| Formula | Symmetry | System | Method | Remark | Magnetic moment [μB/atom] | experiment |
|---|---|---|---|---|---|---|
| orthorhombic MnAu5 | Cmmm, No. 65 | - | GGA-PBEsol | - | 0.72 | - |
| orthorhombic LaGdLu2Co4Si4 | Imm2, No. 44 | - | r²SCAN | - | 0.58 | - |
| cubic CeAg2In | Fm-3m, No. 225 | - | r²SCAN | - | 0.26 | - |
| tetragonal V2Mn3Al | P4/mmm, No. 123 | - | r²SCAN | doubtful | 0.73 | - |
| orthorhombic CoPt2Cu | Pmmm, No. 47 | - | HSE | - | 0.68 | - |
| cubic CrCo2Al | Fm-3m, No. 225 | +2% biaxial strain in (001), no Poisson relaxation | LDA | - | 0.75 | unstrained CrCo2Al (Fm-3m): saturation moment per atom 0.325 μB (approximate value, sample possibly site-disordered) |
| Pt2NiGa | P4/mmm | +2.25% shear strain between [001] and [100] | GGA-PBEsol | - | 0.12 | - |
| tetragonal Mn2CoZn | P4mm, No. 99 | at a pressure of 10 GPa | HSE12s | - | 2.70 | - |